Calculated properties

With HSE06, we obtain for hexagonal Bi2FeY6 (P-62m, no. 189) a total magnetic moment per atom of 0.09 Bohr magnetons per atom.
With r2SCAN, we obtain for monoclinic Mn7Pd3 (C2/m, no. 12) (in the Pd3Ni7 lattice) a DOS near EF (about ±0.2 eV) of 0.674 states/eV per atom, a spin polarization around the Fermi energy of -36.90 % and a highest spin magnetic moment among all atomic sites of 3.663 μB.
Calculations on triclinic C10H16N2O2 (P-1, no. 2) (1 GPa) with G0W0+BSE yield a binding energy Eb of the lowest-energy direct exciton of 1.276 eV, a first bright exciton energy EX of 3.890 eV and a refractive index at 589 nm including excitonic effects of 1.781.
Calculations on MnFePtCo (Imm2) with HSE12s (remark: doubtful: it relaxed to a cell whose proportions differ from the given one's by over 8%) yield a calculated bandgap of 0.00 eV.